formula & symmetry & system & functional & result \\
\hline
BiSb3S3Te3 & R3m & - & PBE+D3(BJ) & average volume per atom 27.8 Å³/atom \\
Ta$_2$V$_3$CN$_4$ & P3m1 & - & r2SCAN+rVV10 & average volume per atom 9.6 Å³/atom \\
Sb$_2$S & Cmce & - & DFT (PBEsol) & average volume per atom 24.6 Å³/atom \\
Fe$_5$Co$_3$Pt$_2$ & P4/mmm & - & MACE-MPA-0 (machine-learned potential) & C44 119.7 GPa; Poisson's ratio (Hill) 0.317; longitudinal wave velocity of the polycrystalline aggregate 5.301 km s⁻¹; transverse sound velocity v$_t$ of the polycrystalline aggregate 2.745 km s⁻¹; elastic Debye temperature θ$_D$ 392.6 K \\
Ti$_3$Cr$_3$C$_2$N$_4$ & P3m1 & - & TPSS & spin polarisation near the Fermi level 21.60 % \\
LuNiZn & Pnma & - & DFT (PBE) & calculated E$_g$ sampled on the k-grid (possibly larger than the full-zone gap, set to 0 when less than 0.1 eV) 0.00 eV \\
In$_2$GaSb$_3$ & Imm2 & - & DFT-LDA & minimum optical phonon frequency ω$_{min}$ at the Γ point (imaginary modes negative) 42.16 1/cm \\
LaYTi$_2$O$_6$ & P3m1 & on the lattice of LaYSc2O6 & HSE06 hybrid DFT & net magnetic moment μ 0.20 μB/atom \\